First-principles data

Compound; Space group; Method; Remark; Highest spin magnetic moment among all atomic sites [μ_B]
MnFe2Al; I4/mmm, #139; hybrid DFT (HSE06); doubtful: the run may have ended in a false, metastable or unconverged electronic or spin state; 3.612